DFT results

A (100)-oriented surface of ScTi2N2 (Immm) (d_slab = 9.3 Å) was studied in DFT (PBEsol), where its density of states within about 0.2 eV of the Fermi level equals 0.761 states/eV per atom.
The (10-10) surface of BaCu2Al (R-3m) (6.2 Å film) was studied in r2SCAN meta-GGA, where its work function equals 3.0 eV.
Within HISS, a (100)-oriented surface of K2CdSnS4 (C2) (d_slab = 10.6 Å) is found to have an ionization energy of 6.7 eV.
A (11-20)-oriented surface of ordered YTe0.5S0.5 (P6_3/mmc) (d_slab = 8.0 Å) was studied in DFT-LDA (remark: doubtful: it includes the strain energy of another functional's geometry), where its surface energy equals 1.2 J/m2.
Zr2TiN2 (C2/m) was studied in WC, where its computed band gap equals 0.0 eV.
A H dopant on an O site (site 2 of 8) in ordered Sr0.75Ca0.25HfO3 (Pm) (1 out of 24) was studied in HSE06 hybrid DFT, where its computed widest gap near the Fermi level equals 5.795 eV and its computed gap between filled and empty levels equals 0.000 eV.
Ga substituting for Sn (next to 3 S and 3 Se) in Pb3Sn3S4Se2 (P-1) (1 in 9) was studied in HSE06 hybrid DFT (remark: doubtful: it includes the strain energy of another functional's geometry), where its substitution energy equals 0.4 eV.
Within r2SCAN+D3(BJ), a neutral Br monovacancy (site 2 of 2) in PtBr2I2 (P-1) (calculated in a cell of 30 atoms) is found to have a net spin moment of the cell of 1 μB and a largest spin moment on one atom of 0.364 μB.
A neutral Al monovacancy (site 2 of 6) in Al3PSb2 (P3m1) (supercell size: 36 atoms, reference: pure elements) was studied in HSE06 hybrid DFT (remark: doubtful: it includes the strain energy of another functional's geometry), where its defect formation energy equals 4.5 eV.
A neutral Si monovacancy (site 3 of 11) in Sn2GeSi11 (Cm) (supercell size: 42 atoms, reference: pure elements) was studied in DFT-LDA (remark: doubtful: it includes the strain energy of another functional's geometry), where its defect formation energy equals 1.4 eV.
Within r2SCAN+rVV10, RuFeP4 (P2/m) is found to have a computed smallest direct gap of 0.843 eV.
A Cu dopant on a Ni site in La2NiPtO6 (C2/m) (1 out of 4) was studied in r2SCANh (remark: not the ground state; doubtful), where its computed widest gap near the Fermi level equals 1.467 eV.
Within vdW-DF2, TaMoSe4 (Pmma) (remark: doubtful: it includes the strain energy of another functional's geometry) is found to have an energy of formation of -0.5 eV/atom.
A neutral Ni monovacancy (12-fold site) in Ni6BSi2 (P31m) (calculated in a cell of 27 atoms) was studied in DFT (PBEsol), where its density of states within about 0.4 eV of the Fermi level equals 0.485 states/eV per atom.
Within HSE06 hybrid DFT, the (10-10) surface of Sc3RuPt2 (P-3m1) (7.9 Å film) is found to have a computed band gap of 0.0 eV.
A (110)-oriented surface of PtCu2Al (F-43m) (d_slab = 4.2 Å) was studied in HSE12s, where its work function equals 4.7 eV.